Computed values

r2SCAN meta-GGA predicts that trigonal manganous bromide (P-3m1) has a volume of 28.1 Å³/atom.

r2SCAN+D4 gives triclinic TaSbO3 (P-1) an energy of formation of -2.29 eV/atom.

r2SCAN meta-GGA predicts that tetragonal LaNi9Si4 (I4/mcm) has a density of 7.50 g/cm³, an energy above competing phases of 2 meV/atom, a cohesive energy of 5.18 eV/atom and a states at Fermi level of 0.67 per eV per atom.

r2SCAN meta-GGA gives tetragonal CrMnSn4 (P4/nbm) a bulk modulus of 58 GPa.

r2SCAN meta-GGA gives LiFeF4 (C2) a largest atomic moment of 3.98 μB, a magnetisation of 0.31 T and a lead of parallel spins over the best other order of -75 meV per magnetic atom.

r2SCAN+rVV10 gives trigonal strontium iodate (P-3) a calculated band gap of 4.21 eV.

r2SCAN+U+rVV10 predicts that monoclinic Mn2FeCl6 (C2/m) has a largest atomic moment of 4.49 μB, a magnetisation of 0.00 T and a lead of parallel spins over the best other order of -1 meV per magnetic atom.

r2SCAN+rVV10 predicts that orthorhombic Rb2BiAs (P212121) has an energy of formation of -0.48 eV/atom.

GGA-PBEsol gives LaRhAsO (P4/nmm) a volume of 17.6 Å³/atom.

r2SCAN meta-GGA predicts that orthorhombic MnAs2 (Pnnm) has a density of 6.13 g/cm³, an energy above competing phases of 21 meV/atom, a cohesive energy of 3.27 eV/atom and a states at Fermi level of 0.31 per eV per atom.

GGA-PBE predicts that orthorhombic RhVCl6 (Fdd2) has a largest atomic moment of 1.66 μB, a magnetisation of 0.00 T and a lead of parallel spins over the best other order of -3 meV per magnetic atom.

LDA against the same mixture gives hexagonal Hf9S (P-6m2) (compare: mixture) an energy in LDA above the mixture of its competing phases of 26 meV per atom.